H in an interstitial position complexed with Ca replacing Y in cubic yttria (space group No. 206) (charge -1, spin 1/2, on the Y site with 6 O at a mean 2.28 Å, about C1 symmetry, nucleus: Y with 6 O at 2.24 to 2.33 Å and 1 H at 2.32 Å, 2.32 Å from the atom with the most spin) was studied in PBEsol on HSE06 geometries (remark: this charge is never the stable one; the isotropic part lacks core polarization), where its isotropic hyperfine constant a of yttrium-89 equals 6.79 MHz and its Y-89 axial HFCC b (A∥ = a_iso + 2b) equals -0.34 MHz.